{"compound": "Ni4AuCuSn2", "space_group": "Amm2, No. 38", "method": "SevenNet-l3i5 (machine-learned potential)", "remark": "without LO-TO splitting", "highest zone-center phonon [cm⁻¹]": 220}